Computed values

RhTi₅ (space group Cmcm) was studied in DFT-r2SCAN, where its bulk modulus equals 131 GPa.

LaN2 (space group C2/c) was studied in r2SCAN+rVV10, where its bulk modulus equals 113 GPa.

anti-Ruddlesden-Popper OP₂Sr₄ was studied in DFT-r2SCAN, where its bulk modulus equals 54 GPa.

Within DFT-r2SCAN, Ho₅Li₃S₈ (space group R3̄m) is found to have a bulk modulus of 70 GPa.

Within DFT-r2SCAN, Ag₈Ga₄Sr (space group I4/mmm) is found to have a bulk modulus of 84 GPa.

Within DFT-r2SCAN, CuMnRbSe₂ (space group I4̄m2) is found to have a bulk modulus of 33 GPa.

Within r2SCAN+rVV10, wurtzite ILi is found to have a bulk modulus of 17 GPa. Experiment gives ILi (phase not stated) a bulk modulus of 18.8 GPa (295 K, cubic, from single-crystal elastic constants).

H₃LiMn (space group Pmmn) was studied in DFT-r2SCAN, where its bulk modulus equals 67 GPa.

Within DFT-r2SCAN, Al₄Ga₂O₉ (space group C2/m) is found to have a bulk modulus of 197 GPa.

Within r2SCAN+U, O3-NaCrO2 (space group R-3m) is found to have a bulk modulus of 137 GPa.

ScRh3Al2 (space group P-3m1) was studied in DFT-r2SCAN, where its bulk modulus equals 189 GPa.

CdHgSSe (space group Cc) was studied in DFT-r2SCAN, where its bulk modulus equals 55 GPa.

Within DFT-r2SCAN, Mg₂O₆SbSc (space group R3) is found to have a bulk modulus of 172 GPa.

Within DFT-r2SCAN, NbRh₅Ti₆ (space group Immm) is found to have a bulk modulus of 196 GPa.

B₄Co₃Fe (space group Pm) was studied in DFT-r2SCAN, where its bulk modulus equals 294 GPa.

Within revTPSS, La₂Os (space group Pnma) is found to have a bulk modulus of 64 GPa.